{"formula": "Ce-substituted Pca2₁ HfO2, 12.5% of cation sites", "case": "(111) thin film, in-plane biaxial strain 0%, one Hf28Ce4O64 quasirandom supercell, homogeneous ferroelectric switching along the polar/spacer layer-exchange path", "xc": "r²SCAN+rVV10", "remark": "this method missed its lab check; another path to the same state is lower; real films switch at far lower fields", "theoretical intrinsic coercivity from the steepest slope of the polarization-reversal path, forward [MV/cm]": 13.9, "intrinsic coercive field from the maximum slope of the switching path, backward [MV/cm]": 13.3}
{"formula": "polar orthorhombic (Pca21) ZrO2 with La on 6.25% of the cation sites and H on 3.12% of the anion sites", "case": "zero stress, single Zr30La2O62H2 SQS, homogeneous polarization switching via Pbcm, O ions crossing the cation planes", "xc": "r²SCAN+rVV10", "remark": "this method missed its lab check; real films switch at far lower fields", "theoretical intrinsic coercivity from the steepest slope of the polarization-reversal path, forward [MV/cm]": 13.4, "intrinsic coercive field from the maximum slope of the switching path, backward [MV/cm]": 13.4}
{"formula": "Pca21 Sr:HfO2 (6.25% Sr on the cation sublattice, 3.12% compensating V_O on the O sublattice, dopants filling adjacent (001) cation planes in sequence)", "case": "Hf30Sr2O62 cell at zero stress, coherent polarization reversal in which polar layers become spacers and vice versa", "xc": "PBEsol", "remark": "the same calculation in r2SCAN+rVV10 missed its lab check; real films switch at far lower fields", "theoretical intrinsic coercivity from the steepest slope of the polarization-reversal path, forward [MV/cm]": 11.7, "intrinsic coercive field from the maximum slope of the switching path, backward [MV/cm]": 10.2}
{"formula": "wurtzite AlN doped with 33.3% Y on the cation sites", "case": "(0001) film, -1% biaxial strain, Al32Y16N48 SQS cell, homogeneous polarization switching via the h-BN-like structure", "xc": "r2SCAN", "remark": "the same calculation in r2SCAN+rVV10 missed its lab check; real films switch at far lower fields", "theoretical intrinsic coercivity from the steepest slope of the polarization-reversal path, forward [MV/cm]": 34.7, "intrinsic coercive field from the maximum slope of the switching path, backward [MV/cm]": 35.1}
{"formula": "polar orthorhombic (Pca21) HfO2 with Sc on 12.5% of the cation sites and Mo on 6.25% of the cation sites", "case": "0 GPa, one Hf26Sc4Mo2O64 quasirandom supercell, spatially uniform +P to −P switching, tetragonal pathway", "xc": "LDA", "remark": "the same calculation in r2SCAN+rVV10 missed its lab check; the tetragonal structure is distorted; real films switch at far lower fields", "theoretical intrinsic coercivity from the steepest slope of the polarization-reversal path, forward [MV/cm]": 15.9, "intrinsic coercive field from the maximum slope of the switching path, backward [MV/cm]": 14.1}
{"formula": "polar orthorhombic (Pca21) HfO2 with Mg on 6.25% of the cation sites and W on 6.25% of the cation sites", "case": "stress-free, one quasi-random Hf28Mg2W2O64 cell, uniform polarization reversal with the polar and spacer layers swapping roles", "xc": "r²SCAN+rVV10", "remark": "this method missed its lab check; real films switch at far lower fields", "theoretical intrinsic coercivity from the steepest slope of the polarization-reversal path, forward [MV/cm]": 15.2, "intrinsic coercive field from the maximum slope of the switching path, backward [MV/cm]": 12.4}
{"formula": "polar orthorhombic (Pca21) Hf0.5Zr0.5O2 with N on 3.12% of the anion sites and compensating vacancies on 1.56% of the O sites", "case": "ε = +2% (biaxial), (111) film, Hf16Zr16O61N2 SQS supercell, uniform P reversal, oxygen moving across the cation planes via a Pbcm structure", "xc": "r2SCAN", "remark": "the same calculation in r2SCAN+rVV10 missed its lab check; real films switch at far lower fields", "theoretical intrinsic coercivity from the steepest slope of the polarization-reversal path, forward [MV/cm]": 18.1, "intrinsic coercive field from the maximum slope of the switching path, backward [MV/cm]": 17.3}
{"formula": "Al0.67Sc0.33N (wurtzite), Zn content 4.17% and Hf content 4.17% of cation sites", "case": "zero stress, one Al28Sc16Hf2Zn2N48 SQS supercell, coherent switching path through the planar layered-hexagonal structure", "xc": "r²SCAN+rVV10", "remark": "this method missed its lab check; real films switch at far lower fields", "theoretical intrinsic coercivity from the steepest slope of the polarization-reversal path, forward [MV/cm]": 9.4, "intrinsic coercive field from the maximum slope of the switching path, backward [MV/cm]": 8.6}
{"formula": "vacancy-compensated Lu-doped Pca2₁ ZrO2, Lu on 6.25% of cation sites and vacancies on 1.56% of O sites", "case": "ε = +2% (biaxial), (001) film, Zr30Lu2O63 SQS supercell, uniform P reversal, oxygen moving across the cation planes via a Pbcm structure", "xc": "r²SCAN+rVV10", "remark": "this method missed its lab check; real films switch at far lower fields", "theoretical intrinsic coercivity from the steepest slope of the polarization-reversal path, forward [MV/cm]": 14.7, "intrinsic coercive field from the maximum slope of the switching path, backward [MV/cm]": 14.1}
{"formula": "wurtzite AlN with Zn on 16.7% of the cation sites and Zr on 16.7% of the cation sites", "case": "(0001) film at -1% biaxial strain, one quasi-random Al32Zn8Zr8N48 cell, uniform polarization reversal through the layered hexagonal structure", "xc": "r2SCAN", "remark": "the same calculation in r2SCAN+rVV10 missed its lab check; real films switch at far lower fields", "theoretical intrinsic coercivity from the steepest slope of the polarization-reversal path, forward [MV/cm]": 31.9, "intrinsic coercive field from the maximum slope of the switching path, backward [MV/cm]": 32.0}
{"formula": "polar orthorhombic (Pca21) Hf0.5Zr0.5O2 with Y on 3.12% of the cation sites and F on 1.56% of the anion sites", "case": "stress-free, one quasi-random Zr16Hf15YO63F cell, uniform polarization reversal with oxygen crossing the cation planes, through Pbcm", "xc": "r2SCAN", "remark": "the same calculation in r2SCAN+rVV10 missed its lab check; real films switch at far lower fields", "theoretical intrinsic coercivity from the steepest slope of the polarization-reversal path, forward [MV/cm]": 16.1, "intrinsic coercive field from the maximum slope of the switching path, backward [MV/cm]": 16.1}
{"formula": "vacancy-compensated Gd-doped Pca2₁ Hf0.5Zr0.5O2, Gd on 6.25% of cation sites and vacancies on 1.56% of O sites", "case": "ε = +2% (biaxial), (001) film, Hf15Zr15Gd2O63 SQS supercell, uniform P reversal, oxygen moving across the cation planes via a Pbcm structure", "xc": "LDA", "remark": "the same calculation in r2SCAN+rVV10 missed its lab check; real films switch at far lower fields", "theoretical intrinsic coercivity from the steepest slope of the polarization-reversal path, forward [MV/cm]": 16.2, "intrinsic coercive field from the maximum slope of the switching path, backward [MV/cm]": 15.3}
{"formula": "GaN (wurtzite), Mg content 25% and Sn content 25% of cation sites", "case": "zero stress, one Ga24Mg12Sn12N48 SQS supercell, coherent switching path through the planar layered-hexagonal structure", "xc": "r2SCAN", "remark": "the same calculation in r2SCAN+rVV10 missed its lab check; real films switch at far lower fields", "theoretical intrinsic coercivity from the steepest slope of the polarization-reversal path, forward [MV/cm]": 28.9, "intrinsic coercive field from the maximum slope of the switching path, backward [MV/cm]": 27.5}
{"formula": "vacancy-compensated Mg-doped Pca2₁ Hf0.25Zr0.75O2, Mg on 3.12% of cation sites and vacancies on 1.56% of O sites", "case": "zero stress, single Zr24Hf7MgO63 SQS, homogeneous polarization switching via Pbcm, O ions crossing the cation planes", "xc": "PBEsol", "remark": "the same calculation in r2SCAN+rVV10 missed its lab check; real films switch at far lower fields", "theoretical intrinsic coercivity from the steepest slope of the polarization-reversal path, forward [MV/cm]": 14.9, "intrinsic coercive field from the maximum slope of the switching path, backward [MV/cm]": 15.0}
{"formula": "polar orthorhombic (Pca21) Hf0.5Zr0.5O2 with La on 6.25% of the cation sites and Cl on 3.12% of the anion sites", "case": "stress-free, one quasi-random Hf15Zr15La2O62Cl2 cell, uniform polarization reversal with oxygen crossing the cation planes, through Pbcm", "xc": "PBEsol", "remark": "the same calculation in r2SCAN+rVV10 missed its lab check; real films switch at far lower fields", "theoretical intrinsic coercivity from the steepest slope of the polarization-reversal path, forward [MV/cm]": 14.0, "intrinsic coercive field from the maximum slope of the switching path, backward [MV/cm]": 12.9}
{"formula": "Al–Gd co-doped polar o-phase Hf0.5Zr0.5O2 (Pca2_1) with Al on 6.25% and Gd on 6.25% of cation sites, compensated by vacancies on 3.12% of O sites", "case": "zero stress, single Hf14Zr14Al2Gd2O62 SQS, homogeneous polarization switching via Pbcm, O ions crossing the cation planes", "xc": "r2SCAN", "remark": "the same calculation in r2SCAN+rVV10 missed its lab check; real films switch at far lower fields", "theoretical intrinsic coercivity from the steepest slope of the polarization-reversal path, forward [MV/cm]": 15.2, "intrinsic coercive field from the maximum slope of the switching path, backward [MV/cm]": 18.1}
{"formula": "vacancy-compensated Sc-doped Pca2₁ HfO2, Sc on 12.5% of cation sites and vacancies on 3.12% of O sites", "case": "(111) film, -2% biaxial strain, Hf28Sc4O62 SQS cell, homogeneous polarization switching via the tetragonal phase", "xc": "PBEsol", "remark": "the same calculation in r2SCAN+rVV10 missed its lab check; includes an atom's hop to another site; the tetragonal structure is distorted; real films switch at far lower fields", "theoretical intrinsic coercivity from the steepest slope of the polarization-reversal path, forward [MV/cm]": 22.8, "intrinsic coercive field from the maximum slope of the switching path, backward [MV/cm]": 20.3}
{"formula": "Sn-substituted Pca2₁ Hf0.5Zr0.5O2, 6.25% of cation sites", "case": "ε = -2% (biaxial), (111) film, Hf15Zr15Sn2O64 SQS supercell, uniform P reversal, oxygen moving across the cation planes via a Pbcm structure", "xc": "PBEsol", "remark": "the same calculation in r2SCAN+rVV10 missed its lab check; real films switch at far lower fields", "theoretical intrinsic coercivity from the steepest slope of the polarization-reversal path, forward [MV/cm]": 14.7, "intrinsic coercive field from the maximum slope of the switching path, backward [MV/cm]": 14.9}
{"formula": "polar orthorhombic (Pca21) ZrO2 with Y on 3.12% of the cation sites and V on 3.12% of the cation sites", "case": "zero stress, single Zr30YVO64 SQS, homogeneous polarization switching via Pbcm, O ions crossing the cation planes", "xc": "r2SCAN", "remark": "the same calculation in r2SCAN+rVV10 missed its lab check; real films switch at far lower fields", "theoretical intrinsic coercivity from the steepest slope of the polarization-reversal path, forward [MV/cm]": 13.2, "intrinsic coercive field from the maximum slope of the switching path, backward [MV/cm]": 12.6}
{"formula": "AlN (wurtzite), Zn content 8.33% and Ti content 8.33% of cation sites", "case": "(0001) film, 0% biaxial strain, Al40Zn4Ti4N48 SQS cell, homogeneous polarization switching via the h-BN-like structure", "xc": "PBEsol", "remark": "the same calculation in r2SCAN+rVV10 missed its lab check; real films switch at far lower fields", "theoretical intrinsic coercivity from the steepest slope of the polarization-reversal path, forward [MV/cm]": 28.6, "intrinsic coercive field from the maximum slope of the switching path, backward [MV/cm]": 27.8}
{"formula": "polar orthorhombic (Pca21) ZrO2 with V on 3.12% of the cation sites and N on 1.56% of the anion sites", "case": "0 GPa, one Zr31VO63N quasirandom supercell, spatially uniform +P to −P switching, tetragonal pathway", "xc": "r2SCAN", "remark": "the same calculation in r2SCAN+rVV10 missed its lab check; real films switch at far lower fields", "theoretical intrinsic coercivity from the steepest slope of the polarization-reversal path, forward [MV/cm]": 8.7, "intrinsic coercive field from the maximum slope of the switching path, backward [MV/cm]": 10.4}
{"formula": "polar orthorhombic (Pca21) Hf0.75Zr0.25O2 with Gd on 6.25% of the cation sites and compensating vacancies on 1.56% of the O sites", "case": "stress-free, one quasi-random Hf23Zr7Gd2O63 cell, uniform polarization reversal through the tetragonal structure", "xc": "r2SCAN", "remark": "the same calculation in r2SCAN+rVV10 missed its lab check; the tetragonal structure is distorted; real films switch at far lower fields", "theoretical intrinsic coercivity from the steepest slope of the polarization-reversal path, forward [MV/cm]": 13.5, "intrinsic coercive field from the maximum slope of the switching path, backward [MV/cm]": 9.7}
{"formula": "vacancy-compensated Mg-doped Pca2₁ Hf0.25Zr0.75O2, Mg on 6.25% of cation sites and vacancies on 3.12% of O sites", "case": "zero external stress, one special quasi-random Zr23Hf7Mg2O62 cell, domain-wall-free switching with interchange of the spacer and polar layers", "xc": "PBEsol", "remark": "the same calculation in r2SCAN+rVV10 missed its lab check; real films switch at far lower fields", "theoretical intrinsic coercivity from the steepest slope of the polarization-reversal path, forward [MV/cm]": 8.1, "intrinsic coercive field from the maximum slope of the switching path, backward [MV/cm]": 3.7}
{"formula": "vacancy-compensated Ba-doped Pca2₁ Hf0.25Zr0.75O2, Ba on 6.25% of cation sites and vacancies on 3.12% of O sites", "case": "zero stress, single Zr23Hf7Ba2O62 SQS, homogeneous polarization switching via Pbcm, O ions crossing the cation planes", "xc": "r2SCAN", "remark": "the same calculation in r2SCAN+rVV10 missed its lab check; real films switch at far lower fields", "theoretical intrinsic coercivity from the steepest slope of the polarization-reversal path, forward [MV/cm]": 16.0, "intrinsic coercive field from the maximum slope of the switching path, backward [MV/cm]": 15.9}
{"formula": "vacancy-compensated Ca-doped Pca2₁ Hf0.5Zr0.5O2, Ca on 6.25% of cation sites and vacancies on 3.12% of O sites", "case": "(001) thin film, in-plane biaxial strain +2%, one Hf15Zr15Ca2O62 quasirandom supercell, homogeneous ferroelectric switching along the polar/spacer layer-exchange path", "xc": "PBEsol", "remark": "the same calculation in r2SCAN+rVV10 missed its lab check; real films switch at far lower fields", "theoretical intrinsic coercivity from the steepest slope of the polarization-reversal path, forward [MV/cm]": 12.2, "intrinsic coercive field from the maximum slope of the switching path, backward [MV/cm]": 13.1}
{"formula": "vacancy-compensated Ba-doped Pca2₁ ZrO2, Ba on 6.25% of cation sites and vacancies on 3.12% of O sites", "case": "ε = 0% (biaxial), (001) film, Zr30Ba2O62 SQS supercell, uniform P reversal, oxygen moving across the cation planes via a Pbcm structure", "xc": "PBEsol", "remark": "the same calculation in r2SCAN+rVV10 missed its lab check; real films switch at far lower fields", "theoretical intrinsic coercivity from the steepest slope of the polarization-reversal path, forward [MV/cm]": 15.3, "intrinsic coercive field from the maximum slope of the switching path, backward [MV/cm]": 15.1}
{"formula": "polar orthorhombic (Pca21) ZrO2 with La on 12.5% of the cation sites and W on 6.25% of the cation sites", "case": "0 GPa, one Zr26La4W2O64 quasirandom supercell, spatially uniform +P to −P switching, tetragonal pathway", "xc": "r²SCAN+rVV10", "remark": "this method missed its lab check; the path passes a structure below both polar states; probably an upper bound; the tetragonal structure is distorted; real films switch at far lower fields", "theoretical intrinsic coercivity from the steepest slope of the polarization-reversal path, forward [MV/cm]": 8.2, "intrinsic coercive field from the maximum slope of the switching path, backward [MV/cm]": 9.6}
{"formula": "vacancy-compensated Ba-doped Pca2₁ Hf0.5Zr0.5O2, Ba on 3.12% of cation sites and vacancies on 1.56% of O sites", "case": "(111) thin film, in-plane biaxial strain -2%, one Zr16Hf15BaO63 quasirandom supercell, homogeneous ferroelectric switching along the polar/spacer layer-exchange path", "xc": "LDA", "remark": "the same calculation in r2SCAN+rVV10 missed its lab check; real films switch at far lower fields", "theoretical intrinsic coercivity from the steepest slope of the polarization-reversal path, forward [MV/cm]": 9.9, "intrinsic coercive field from the maximum slope of the switching path, backward [MV/cm]": 3.7}
{"formula": "vacancy-compensated Sc-doped Pca2₁ HfO2, Sc on 6.25% of cation sites and vacancies on 1.56% of O sites", "case": "ε = +2% (biaxial), (111) film, Hf30Sc2O63 SQS supercell, uniform P reversal, oxygen moving across the cation planes via a Pbcm structure", "xc": "PBEsol", "remark": "the same calculation in r2SCAN+rVV10 missed its lab check; real films switch at far lower fields", "theoretical intrinsic coercivity from the steepest slope of the polarization-reversal path, forward [MV/cm]": 19.5, "intrinsic coercive field from the maximum slope of the switching path, backward [MV/cm]": 19.1}
{"formula": "Ge-substituted Pca2₁ Hf0.75Zr0.25O2, 3.12% of cation sites", "case": "zero stress, single Hf23Zr8GeO64 SQS, homogeneous polarization switching via Pbcm, O ions crossing the cation planes", "xc": "r²SCAN+rVV10", "remark": "this method missed its lab check; real films switch at far lower fields", "theoretical intrinsic coercivity from the steepest slope of the polarization-reversal path, forward [MV/cm]": 16.0, "intrinsic coercive field from the maximum slope of the switching path, backward [MV/cm]": 16.4}
{"formula": "polar orthorhombic (Pca21) HfO2 with Si on 3.12% of the cation sites and Sn on 3.12% of the cation sites", "case": "zero stress, single Hf30SiSnO64 SQS, homogeneous polarization switching via Pbcm, O ions crossing the cation planes", "xc": "r2SCAN", "remark": "the same calculation in r2SCAN+rVV10 missed its lab check; real films switch at far lower fields", "theoretical intrinsic coercivity from the steepest slope of the polarization-reversal path, forward [MV/cm]": 20.7, "intrinsic coercive field from the maximum slope of the switching path, backward [MV/cm]": 21.0}
{"formula": "polar orthorhombic (Pca21) ZrO2 with La on 6.25% of the cation sites and Ta on 6.25% of the cation sites", "case": "(001) thin film, in-plane biaxial strain -2%, one Zr28La2Ta2O64 quasirandom supercell, homogeneous ferroelectric switching along the polar/spacer layer-exchange path", "xc": "r2SCAN", "remark": "the same calculation in r2SCAN+rVV10 missed its lab check; real films switch at far lower fields", "theoretical intrinsic coercivity from the steepest slope of the polarization-reversal path, forward [MV/cm]": 8.2, "intrinsic coercive field from the maximum slope of the switching path, backward [MV/cm]": 8.9}